Calculations on Ru₂Ba₂Ge₂C (C2/m) with r²SCAN yield a NN Ru–C separation of 1.86 Å, a NN Ru–Ge separation of 2.46 Å and a NN Ba–C separation of 3.04 Å. With r²SCAN, we obtain for SnIn₆Ba₂ (P-3m1) a closest In–In contact distance of 3.02 Å, a NN In–Sn separation of 3.10 Å and a NN Ba–In separation of 3.67 Å.